Simulation summary

1. Si–N scission by HF2⁻(aq) at Si(OH)2-NH in cyclo-Si(OH)2NH(SiH2NH)3 (Si3N4 cluster model), 3 extra explicit H2O, [etchant] = 1 M, associative pathway: ωB97M-V/SMD//B3LYP-D4 (remark: this method missed its lab check) Gibbs free energy of the product complex relative to the separated reactants at 25 °C -27.4 kJ mol⁻¹
2. reaction of F⁻(aq) with the silicon nitride model cage Si4(NH)6 that breaks the Si–N bond of Si(OH)-NH at one corner (remaining corners terminated with H), 3 extra explicit H2O, [etchant] = 1 M, associative pathway: ωB97M-V/SMD//B3LYP-D4 (remark: this method missed its lab check) Gibbs free energy of the product complex relative to the separated reactants at 25 °C -60.8 kJ mol⁻¹
3. Si–O bond cleavage in Si(OH)2F-OSi(OH)3 (SiO2 cluster model) by HF with acetic acid in aqueous solution, 3 additional explicit water molecules, 1 M preassociated etchant, associative pathway: ωB97M-V/SMD//B3LYP-D4 (remark: this method missed its lab check) Gibbs free energy of the product complex relative to the separated reactants at 25 °C 2.4 kJ mol⁻¹
4. the aqueous cleavage of the Si-N bond of Si(NH2)3-NHSi(CH3)3 (a cluster model of SiCN) by HF with H3O⁺, 3 further explicit waters, etchant at 1 mol/L, its parts already together, associative path: ωB97M-V/SMD//B3LYP-D4 (remark: this method missed its lab check) Gibbs free energy of the product complex relative to the separated reactants at 25 °C -198.9 kJ mol⁻¹
5. F⁻-mediated aqueous Si–N bond hydrolysis in the SiF3-NHSiH3 cluster model of SiN_x, 3 extra explicit H2O, [etchant] = 1 M, associative pathway: LC-ωPBE-D3(BJ)/SMD//B3LYP-D4 (remark: this method missed its lab check) Gibbs free energy of the product complex relative to the separated reactants at 25 °C -37.9 kJ mol⁻¹
6. aqueous cleavage of the Ge-O bond of Ge(OH)3-OSi(OH)3 (a cluster model of SiGe's oxide) by H2O2 (keeping its O-O bond), 3 extra explicit H2O, [etchant] = 1 M, associative pathway: PBE0-D3(BJ)/SMD//B3LYP-D4 (remark: this method missed its lab check) Gibbs free energy of the product complex relative to the separated reactants at 25 °C 31.2 kJ mol⁻¹
7. Sn silicate Sn-O scission by H2O2(aq) (cluster model Sn(OH)3-OSi(OH)3, no O-O scission), explicit solvation by 3 further H2O, 1 mol dm⁻³ etchant, mechanism in which the metal first coordinates the new ligand: LC-ωPBE-D3(BJ)/SMD//B3LYP-D4 (remark: this method missed its lab check; includes the metal's uptake of water; the metal may hold too few waters; forms with a further bridge, which can be much lower, were left out) Gibbs free energy of the product complex relative to the separated reactants at 25 °C -0.9 kJ mol⁻¹
8. H2PO4⁻-assisted hydrolysis of the Si–O bond in Si(OSiH3)2(OH)-OSiH3 (SiO2 cluster model) in aqueous solution, 3 extra explicit H2O, [etchant] = 1 M, associative pathway: LC-ωPBE-D3(BJ)/SMD//B3LYP-D4 (remark: this method missed its lab check) Gibbs free energy of the product complex relative to the separated reactants at 25 °C 30.1 kJ mol⁻¹
9. cleavage of the Si–N bond of the silicon nitride cluster model Si(OH)2F-NHSiH3 by HF in aqueous solution, 3 extra explicit H2O, [etchant] = 1 M, associative pathway: DLPNO-CCSD(T)/CBS//B3LYP-D4 plus ωB97M-V/SMD solvation (remark: this method missed its lab check) Gibbs free energy of the product complex relative to the separated reactants at 25 °C -36.7 kJ mol⁻¹
10. breaking of the Ga-O bond in a cluster model of Ga2O3, Ga(OH)F(H2O)-OGa(OH)2(H2O), on reaction with HF2⁻ in the aqueous phase, explicit solvation by 3 further H2O, 1 mol dm⁻³ etchant, mechanism in which the metal first coordinates the new ligand: ωB97M-V/SMD//B3LYP-D4 (remark: this method missed its lab check; includes the metal's uptake of water; the metal may hold too few waters; forms with a further bridge, which can be much lower, were left out) Gibbs free energy of the product complex relative to the separated reactants at 25 °C -30.3 kJ mol⁻¹
11. cleavage of the Si–O bond in the Ti silicate model cluster Si(OH)3-OTi(OH)3 by aqueous H3PO4, 3 extra explicit H2O, [etchant] = 1 M, associative pathway: ωB97M-V/SMD//B3LYP-D4 (remark: this method missed its lab check; includes the metal's uptake of water; the metal may hold too few waters; forms with a further bridge, which can be much lower, were left out) Gibbs free energy of the product complex relative to the separated reactants at 25 °C 24.0 kJ mol⁻¹
12. breaking of the Y-O bond in a cluster model of Y2O3, Y(OH)2(H2O)-OY(OH)2(H2O), on reaction with HF2⁻ in the aqueous phase, explicit solvation by 3 further H2O, 1 mol dm⁻³ etchant, mechanism in which the metal first coordinates the new ligand: LC-ωPBE-D3(BJ)/SMD//B3LYP-D4 (remark: this method missed its lab check; includes the metal's uptake of water; the metal may hold too few waters; forms with a further bridge, which can be much lower, were left out) Gibbs free energy of the product complex relative to the separated reactants at 25 °C -85.4 kJ mol⁻¹
13. the aqueous cleavage of the Si-Ge bond of SiH(GeH3)F-GeH3 (a cluster model of SiGe) by F⁻, 3 further explicit waters, etchant at 1 mol/L, associative path: PBE0-D3(BJ)/SMD//B3LYP-D4 (remark: this method missed its lab check) Gibbs free energy of the product complex relative to the separated reactants at 25 °C -59.7 kJ mol⁻¹
14. the aqueous cleavage of the Si-N bond of Si(NH2)2F-NHSiH3 (a cluster model of silicon nitride) by H2F3⁻, 3 further explicit waters, etchant at 1 mol/L, associative path: r2SCAN-D4/SMD//B3LYP-D4 (remark: this method missed its lab check) Gibbs free energy of the product complex relative to the separated reactants at 25 °C -82.3 kJ mol⁻¹
15. breaking of the Si-O bond in a cluster model of SiO2, Si(OH)F2-OSiH3, on reaction with NH2O⁻ in the aqueous phase, 3 extra explicit H2O, [etchant] = 1 M, associative pathway: LC-ωPBE-D3(BJ)/SMD//B3LYP-D4 (remark: this method missed its lab check) Gibbs free energy of the product complex relative to the separated reactants at 25 °C -36.5 kJ mol⁻¹
16. the aqueous cleavage of the Si-O bond of Si(OH)3-OSn(OH)3 (a cluster model of a silicate of Sn) by acid hydrolysis with H3O⁺, 3 further explicit waters, etchant at 1 mol/L, associative path: ωB97M-V/SMD//B3LYP-D4 (remark: this method missed its lab check; includes the metal's uptake of water; the metal may hold too few waters; forms with a further bridge, which can be much lower, were left out) Gibbs free energy of the product complex relative to the separated reactants at 25 °C -25.4 kJ mol⁻¹
17. Si(NH2)3–CH2SiH3 + H3O⁺(aq) (Si–C acid hydrolysis, SiCN cluster model), 3 extra explicit H2O, [etchant] = 1 M, associative pathway: LC-ωPBE-D3(BJ)/SMD//B3LYP-D4 (remark: this method missed its lab check) Gibbs free energy of the product complex relative to the separated reactants at 25 °C -165.6 kJ mol⁻¹
18. aqueous cleavage of the Ge-Ge bond of Ge(OH)2-Ge on an edge of a ten-atom cage cut from germanium and capped with H, as on a (100) face (a cluster model of germanium) by HF, 3 extra explicit H2O, [etchant] = 1 M, associative pathway: ωB97M-V/C-PCM//B3LYP-D4 (remark: this method missed its lab check) Gibbs free energy of the product complex relative to the separated reactants at 25 °C 26.8 kJ mol⁻¹
19. reaction of the F⁻ anion with the silicon nitride model compound Si(NH2)3-NHSi(NH2)3 to break the Si–N bond under aqueous conditions, 3 extra explicit H2O, [etchant] = 1 M, associative pathway: PBE0-D3(BJ)/SMD//B3LYP-D4 (remark: this method missed its lab check) Gibbs free energy of the product complex relative to the separated reactants at 25 °C 40.8 kJ mol⁻¹
20. Si-Si scission by NH2O⁻(aq) (Si model cluster: Si(SiH3)(OH)2-SiH3), 3 extra explicit H2O, [etchant] = 1 M, associative pathway: ωB97M-V/C-PCM//B3LYP-D4 (remark: this method missed its lab check) Gibbs free energy of the product complex relative to the separated reactants at 25 °C -125.8 kJ mol⁻¹
21. the aqueous cleavage of the Si-Si bond of SiH2(OH)-SiH(SiH3)2 (a cluster model of silicon) by HF, 3 further explicit waters, etchant at 1 mol/L, associative path: r2SCAN-D4/SMD//B3LYP-D4 (remark: this method missed its lab check) Gibbs free energy of the product complex relative to the separated reactants at 25 °C -79.8 kJ mol⁻¹
22. aqueous cleavage of the Si-H bond of Si(NH2)3-H (a cluster model of hydrogen-rich nitride or polysilazane) by OH⁻, 3 extra explicit H2O, [etchant] = 1 M, associative pathway: r2SCAN-D4/SMD//B3LYP-D4 (remark: this method missed its lab check) Gibbs free energy of the product complex relative to the separated reactants at 25 °C -82.1 kJ mol⁻¹
23. ring opening of SiH2(SiH2)5 (an amorphous Si cluster model) by OH⁻ in aqueous solution at the Si-Si bond of SiH2-SiH2, 3 extra explicit H2O, [etchant] = 1 M, associative pathway: ωB97M-V/SMD//B3LYP-D4 (remark: this method missed its lab check) Gibbs free energy of the product complex relative to the separated reactants at 25 °C -59.2 kJ mol⁻¹
24. Si–Si bond cleavage in the SiGe cluster model Si(GeH3)2(OH)-SiH3 by OH⁻ in aqueous solution, 3 extra explicit H2O, [etchant] = 1 M, associative pathway: ωB97M-V/SMD//B3LYP-D4 (remark: this method missed its lab check) Gibbs free energy of the product complex relative to the separated reactants at 25 °C -100.5 kJ mol⁻¹
25. reaction of the SnO2 model cluster Sn(OH)3-OSn(OH)3 with two molecules of HF in water that breaks the Sn–O bond, microsolvated by 3 additional H2O, c(preassociated etchant) = 1 mol/L, entering ligand first adds to the metal center: ωB97M-V/SMD//B3LYP-D4 (remark: this method missed its lab check; includes the metal's uptake of water; the metal may hold too few waters; forms with a further bridge, which can be much lower, were left out) Gibbs free energy of the product complex relative to the separated reactants at 25 °C -121.4 kJ mol⁻¹
26. the aqueous cleavage of the Ga-O bond of Ga(OH)2(H2O)-OIn(OH)2(H2O) (a cluster model of an oxide of In, Ga, Zn or Sn, such as IGZO or ITO) by oxalic acid, 3 further explicit waters, etchant at 1 mol/L, a path on which the metal first binds the new group: r2SCAN-D4/SMD//B3LYP-D4 (remark: this method missed its lab check; includes the metal's uptake of water; the metal may hold too few waters; forms with a further bridge, which can be much lower, were left out) Gibbs free energy of the product complex relative to the separated reactants at 25 °C -37.2 kJ mol⁻¹
27. reaction in water of the H2PO4⁻ anion with the silicon nitride model compound Si(NHSiH3)2F-NHSiH3 to break the Si–N bond, 3 extra explicit H2O, [etchant] = 1 M, associative pathway: r2SCAN-D4/SMD//B3LYP-D4 (remark: this method missed its lab check) Gibbs free energy of the product complex relative to the separated reactants at 25 °C -16.0 kJ mol⁻¹
28. breaking of the Sc-N bond in a cluster model of ScN, Sc(OH)2(H2O)-NHSc(OH)2(H2O), on reaction with HF2⁻ in the aqueous phase, explicit solvation by 3 further H2O, 1 mol dm⁻³ etchant, mechanism in which the metal first coordinates the new ligand: PBE0-D3(BJ)/SMD//B3LYP-D4 (remark: this method missed its lab check; includes the metal's uptake of water; the metal may hold too few waters; forms with a further bridge, which can be much lower, were left out) Gibbs free energy of the product complex relative to the separated reactants at 25 °C -143.8 kJ mol⁻¹
29. aqueous-phase HF2⁻-induced Zn–O cleavage of Zn(OH)(H2O)2–OSn(OH)3 (a cluster representing an oxide of In, Ga, Zn or Sn, such as IGZO or ITO), explicit solvation by 3 further H2O, 1 mol dm⁻³ etchant, mechanism in which the metal first coordinates the new ligand: ωB97M-V/C-PCM//B3LYP-D4 (remark: this method missed its lab check; includes the metal's uptake of water; the metal may hold too few waters; forms with a further bridge, which can be much lower, were left out) Gibbs free energy of the product complex relative to the separated reactants at 25 °C -110.6 kJ mol⁻¹
30. cleavage of the Al-O bond in Al(OH)2(H2O)-OSi(OH)3 (a model cluster for Al silicate) by aqueous HF, explicit solvation by 3 further H2O, 1 mol dm⁻³ etchant, mechanism in which the metal first coordinates the new ligand: DLPNO-CCSD(T)/CBS//B3LYP-D4 plus ωB97M-V/SMD solvation (remark: this method missed its lab check; includes the metal's uptake of water; the metal may hold too few waters; forms with a further bridge, which can be much lower, were left out) Gibbs free energy of the product complex relative to the separated reactants at 25 °C -22.3 kJ mol⁻¹
31. breaking of the Ge-Si bond in a cluster model of SiGe, Ge(SiH3)2F-SiH3, on reaction with OH⁻ in the aqueous phase, 3 extra explicit H2O, [etchant] = 1 M, associative pathway: PBE0-D3(BJ)/SMD//B3LYP-D4 (remark: this method missed its lab check) Gibbs free energy of the product complex relative to the separated reactants at 25 °C 1.7 kJ mol⁻¹
32. breaking of the Si-O bond in a cluster model of SiO2, Si(OSiH3)2F-OSiH3, on reaction with HF2⁻ in the aqueous phase, 3 extra explicit H2O, [etchant] = 1 M, associative pathway: LC-ωPBE-D3(BJ)/SMD//B3LYP-D4 (remark: this method missed its lab check) Gibbs free energy of the product complex relative to the separated reactants at 25 °C 16.1 kJ mol⁻¹